With r²SCAN, we obtain for a Ga atom (bonded to 5 O; 2.33 Å from the defect) at interstitial H (charge -1; as a hydroxyl; nearest metals Ga at 2.3 Å, In at 2.8 Å, In at 2.9 Å, In at 3.2 Å and In at 3.3 Å) in InGaZnO4 (amorphous) (remark: not checked against measurements; a learned potential made the glass; it may ionize in a larger cell; metals trap two of the electrons, and in HSE06 such forms are almost never as stable as charge +1; without the cell's charged background, about 0.2 eV higher per unit of positive charge; with the core hole its sign may differ) an initial-state Ga 1s binding-energy shift (relative to its element's mean in the defect-free film) of 0.08 eV and an initial-state Ga 1s binding-energy shift (relative to the same atom without the defect) of 0.06 eV.